First-principles data

We ran PBEsol on Ru solute substituting for Nb at the edge dislocation with Burgers vector 1/2⟨111⟩ in cubic niobium in Im-3m (Burgers vector 1/2⟨111⟩, line along ⟨112⟩, glide plane (110), one defect per 8.0 Å of line) and found that its Ru nearest-neighbour distance at the dislocation core is 2.48 Å, its net charge of Ru at the dislocation core from Löwdin population analysis is 0.14 e, its lowest-energy site to core center distance is 1.1 Å and its percentage excess in Voronoi volume at its preferred site in the pristine core is -3.5 %.